{"formula": "Au4GeBi2", "sg": "#11", "case": "(010) slab, 9.2 Å film", "xc": "PBEsol", "surface energy [J/m²]": 0.70}
{"formula": "NiPS", "sg": "#29", "case": "(100) slab, 10.9 Å film", "xc": "r2SCAN", "surface energy [J/m²]": 0.47}
{"formula": "CaCoNiSi2", "sg": "I-4m2", "case": "(100) surface, 5.8 Å film", "xc": "PET-OMat-S (machine-learned potential)", "surface energy [J/m²]": 1.45}
{"formula": "Sr2MgPt2Sn3", "sg": "#8", "case": "(010) slab, 4.4 Å film", "xc": "HSE06", "remark": "doubtful: it includes the strain energy of another functional's geometry", "surface energy [J/m²]": 0.89}
{"formula": "Y2Au2Sn", "sg": "#136", "case": "(101) slab, 10.7 Å film", "xc": "r2SCAN", "surface energy [J/m²]": 1.03}
{"formula": "Cu5GaAl2", "sg": "#139", "case": "(100) slab, 10.5 Å film", "xc": "HSE06", "remark": "doubtful: it includes the strain energy of another functional's geometry", "surface energy [J/m²]": 1.08}
{"formula": "HfZr2Ti2N5", "sg": "#71", "case": "(001) slab, 15.6 Å film", "xc": "HSE06", "remark": "doubtful: it includes the strain energy of another functional's geometry", "surface energy [J/m²]": 2.78}
{"formula": "Ga3Al2P2Sb3", "sg": "#160", "case": "(11-20) slab, 6.2 Å film", "xc": "r2SCAN", "surface energy [J/m²]": 0.64}
{"formula": "NaAg2AsO4", "sg": "#121", "case": "(100) slab, 12.3 Å film", "xc": "PBEsol", "surface energy [J/m²]": 0.62}
{"formula": "Sc5PdGa4", "sg": "#123", "case": "(110) slab, 9.4 Å film", "xc": "HSE06", "remark": "doubtful: it includes the strain energy of another functional's geometry", "surface energy [J/m²]": 1.28}
{"formula": "PtPd3P", "sg": "#12", "case": "(110) slab, 10.6 Å film", "xc": "PBEsol", "surface energy [J/m²]": 1.92}
{"formula": "MgTi4N5", "sg": "#71", "case": "(001) slab, 14.9 Å film", "xc": "HISS", "remark": "doubtful: it includes the strain energy of another functional's geometry", "surface energy [J/m²]": 3.30}
{"formula": "Gd2S3-type Sc2O3", "sg": "Pnma", "case": "(100) surface, 8.4 Å film", "xc": "r2SCAN", "surface energy [J/m²]": 0.79}
{"formula": "Ta2Ir2AlSb", "sg": "I-42d", "case": "(110) surface, 10.7 Å film", "xc": "HSE06", "remark": "doubtful: it includes the strain energy of another functional's geometry", "surface energy [J/m²]": 2.47}
{"formula": "LiMoOsAl", "sg": "F-43m", "case": "(110) surface, 10.6 Å film", "xc": "HSEsol", "remark": "doubtful: it includes the strain energy of another functional's geometry", "surface energy [J/m²]": 2.79}
{"formula": "SnGeTe3", "sg": "Ima2", "case": "(010) surface, 18.9 Å film", "xc": "LDA", "surface energy [J/m²]": 0.22}